amorphous 33.3Ga$_2$O$_3$·40MgO·26.7ZnO
functional: r2SCAN
remark: a learned potential made the glass
ε(0): 11.8

amorphous 73.4SiO$_2$·17.7Y$_2$O$_3$·8.9Li$_2$O
functional: r2SCAN
remark: a learned potential made the glass
ε(0): 8.15

amorphous 50Al$_2$O$_3$·31.8Sc$_2$O$_3$·18.2SiO$_2$
functional: r2SCAN
remark: a learned potential made the glass
ε(0): 10.7

amorphous B53Si31Na16 oxide
functional: r2SCAN
remark: a learned potential made the glass
ε(0): 4.46

amorphous 71.8SnO$_2$·10.5In$_2$O$_3$·17.7SiO$_2$
functional: r2SCAN
remark: a learned potential made the glass
ε(0): 12.8

amorphous Al75Hf15Sr10 oxide
functional: r2SCAN
remark: a learned potential made the glass
ε(0): 9.91

amorphous 27.4Nb$_2$O$_5$·72.6TeO$_2$
functional: r2SCAN
remark: a learned potential made the glass
ε(0): 29.4

amorphous Zr73Ti27 oxide
functional: r2SCAN
remark: a learned potential made the glass
ε(0): 25.9

a-Ge$_{37}$As$_{29}$Se$_{34}$
functional: r2SCAN
remark: a learned potential made the glass
ε(0): 17.6

a-Al$_{0.39}$Si$_{0.31}$Hf$_{0.21}$Zr$_{0.09}$O$_{0.722}$N$_{0.722}$
functional: r2SCAN
remark: a learned potential made the glass
ε(0): 12.9

amorphous Ta71Si24Ga5 oxide
functional: r2SCAN
remark: a learned potential made the glass
ε(0): 12.5

a-Si$_{0.94}$Y$_{0.06}$O$_{0.826}$N$_{0.763}$
functional: r2SCAN
remark: a learned potential made the glass
ε(0): 6.63